Computed values

1. P63/mmc Be(0001) on Pnma ZrPtGe(001): r2SCAN+rVV10 W_sep 3.22 J/m^2, minimum interfacial distance 2.11 Å, junction contact potential 0.65 eV
2. cadmium(0001)/fluorite-type cobalt disilicide (111) interface: r2SCAN+rVV10 W_sep 1.80 J/m^2, work of adhesion (capped at twice the metal surface energy) 0.92 J/m^2, wetting angle θ 0 degrees, equilibrium interface separation deq 2.82 Å
3. P-4m2 AlInAs2(100) [zincblende (110)] on P-4m2 InGaP2(112) [zincblende (110)], fit 4: r2SCAN+rVV10 W_sep 1.87 J/m^2, minimum distance across the interface 2.36 Å, interfacial dipole shift 0.06 eV
4. barium carbonate (100) covered by magnesium tetraboride (001): r2SCAN+rVV10 W_sep 1.61 J/m^2, minimum interfacial distance 1.42 Å, interface dipole potential step ΔV 1.11 eV
5. titanium aluminide (110) covered by platinum digermanide (101): r2SCAN+rVV10 W_sep 3.02 J/m^2, minimum interfacial distance 2.42 Å, junction contact potential 0.33 eV
6. calcium bromide (010) covered by NbGa3(101): r2SCAN+rVV10 (remark: this method failed a lab check: work of separation) W_sep 0.62 J/m^2
7. tantalum diantimonide (20-1) covered by MnIr(110): r2SCAN+rVV10 W_sep 3.00 J/m^2, minimum interfacial distance 2.53 Å, junction contact potential 0.03 eV
8. titanium disilicide (111) (Fddd) covered by rhodium monotelluride (10-10): r2SCAN+rVV10 W_sep 2.11 J/m^2, minimum interfacial distance 2.28 Å, junction contact potential 0.23 eV
9. hexagonal molybdenum disulfide (0001) covered by silver indium selenide (103): r2SCAN+rVV10 W_sep 0.23 J/m^2, minimum interfacial distance 3.13 Å, interface dipole potential step ΔV -0.01 eV
10. P63/mmc La(0001) on Fm-3m Co(111): r2SCAN+rVV10 W_sep 3.27 J/m^2, minimum interfacial distance 2.57 Å, junction contact potential -1.81 eV
11. gallium(010)/molybdenum disilicide-type tungsten disilicide (001) interface: r2SCAN+rVV10 W_sep 2.27 J/m^2, work of adhesion (capped at twice the metal surface energy) 2.27 J/m^2, equilibrium interface separation deq 2.26 Å
12. cadmium diphosphide (100) covered by AlInAs2(100) [zincblende (110)]: r2SCAN+rVV10 W_sep 0.51 J/m^2, minimum interfacial distance 2.42 Å, interface dipole potential step ΔV 0.42 eV